DyLuIrAu (space group F-43m), (110) surface
functional: r²SCAN
surface energy: 1.18 J/m2

ScBeB (space group P63/mmc)
functional: GGA-PBEsol
shear modulus: 112 GPa
Young's modulus: 265 GPa

YFeB2 (space group Pnma), (101) surface
functional: r²SCAN
surface energy: 1.62 J/m2

cubic Ga4GeS4 (space group Pa-3, no. 205), (100) surface
functional: r²SCAN
surface energy: 0.73 J/m2

rhombohedral Zn2Cu2LuP3 (space group R-3m, no. 166)
functional: r²SCAN
bulk modulus: 91 GPa

monoclinic TaTiS4 (space group P2/m, no. 10), (001) surface
functional: r2SCAN+rVV10
surface energy: 0.19 J/m2

tetragonal Li2O2 (space group P4_2/mnm, no. 136), element: Li
functional: harmonic phonons in HSE06 (as a correction to r2SCAN's)
root-mean-square displacement of Li along one axis at 0 K by HSE06: 0.0837 Å
root-mean-square displacement of Li along one axis at 298 K by HSE06: 0.122 Å

LaGdCuTiO6 (space group P21)
functional: a learned potential, harmonic, on a structure that the potential relaxed and DFT didn't
lowest optical phonon at Γ (negative if imaginary) by a learned potential: 76 cm⁻¹
highest phonon at Γ without the LO shift by a learned potential: 761 cm⁻¹
lowest phonon among the waves that double the cell (negative if imaginary) by a learned potential: 58 cm⁻¹
most imaginary phonon (negative, or 0 if there is none) by a learned potential: 0 cm⁻¹
top of the phonon spectrum by a learned potential: 763 cm⁻¹
mean phonon frequency by a learned potential: 323 cm⁻¹

rhombohedral Bi7Cu2LiSb2 (space group R3m, no. 160)
functional: r2SCAN+rVV10
net moment: 0.00 μB/atom

monoclinic Cs2Hf3Ge3WO16 (space group Cm, no. 8)
functional: r2SCANh
calculated band gap: 4.76 eV

orthorhombic ScAsS3 (space group Cmc2_1, no. 36)
functional: rev-vdW-DF2
energy of formation: -1.06 eV/atom

rhombohedral Ga3In2O7 (space group R-3m, no. 166)
functional: r²SCAN
volume: 11.5 Å³/atom

orthorhombic CoFeB (space group Fmmm, no. 69)
functional: r²SCAN
energy of formation: -0.21 eV/atom

Sc2Nb2C3 (space group P4/mmm), (100) surface
functional: r²SCAN
surface energy: 1.46 J/m2

tetragonal PrCaSe2 (space group P4/mmm, no. 123)
functional: r²SCAN
bulk modulus: 65 GPa

Na4NiO3 (space group C2/m)
functional: r2SCAN+U
energy of formation: -1.20 eV/atom